{"compound": "Pb4(CO3)Br6·H2O", "space_group": "P21/m", "system": "gap: HSE06, wavelength: 589, thickness: 500", "method": "r2SCAN with spin-orbit coupling, by independent particles and with the shift to HSE06's gap, at 589 nm", "refractive index at 589 nm, if that lies below the direct gap with spin-orbit coupling": 2.45, "birefringence at 589 nm, if that lies below the direct gap with spin-orbit coupling": 0.091}